When RbK2OI [P4/mmm] is calculated with r2SCAN+rVV10, the mean Bader charge on rubidium atoms is 0.77 e, the mean Bader charge on potassium atoms is 0.79 e, the mean Bader charge on oxygen atoms is -1.52 e and the mean Bader charge on iodine atoms is -0.82 e. When MnV₄O₁₂ [C2, #5] is calculated with r2SCAN+U, the maximum spin moment within an atomic sphere is 2.51 μB.